Bi₂FeAlO₆ (R3, #146), lead dopant on a bismuth site (site 1 of 2), substitution level 1/8 by PW91 => net μ_spin per cell 19 Bohr magnetons, largest single-site spin moment (m_max) 4.006 Bohr magnetons